{"formula": "wurtzite OZn", "case": "silicon incorporated on the zinc sublattice next to silver incorporated on the zinc sublattice, charge +2, spin 1/2, about C1 symmetry, nucleus: O with 3 Zn at 1.93 to 2.02 Å and 1 Ag at 2.09 Å, 2.09 Å from the atom with the most spin", "xc": "r2SCAN on HSE06 geometries", "e²qQ/h for ¹⁷O [MHz]": -1.42, "Voronoi spin population of the atom [electrons]": 0.117}
{"formula": "H abstraction step Rh(N,N′-dimethylacetamidinate)(CO)₂* → Rh(CH₃NC(CH₃)NCH₂)(CO)₂* + H* on rhodium(111) at a C₂H₅ precoverage of 5.1 nm⁻²", "case": "1.57 nm² cell, Me-amd: N,N'-dimethylacetamidinate", "xc": "harmonic transition-state theory on optB88-vdW//rev-vdW-DF2", "remark": "the same calculation in rev-vdW-DF2 missed its lab check on clean surfaces' barriers; a ligand is bound by another atom than usual; may be too fast, as any rise to the separated fragments isn't counted", "log₁₀ of the forward rate constant kf (s⁻¹) at 200 °C": 1.3, "log₁₀ of the forward rate constant kf (s⁻¹) at 300 °C": 3.3, "log₁₀ of the forward rate constant kf (s⁻¹) at 400 °C": 4.7}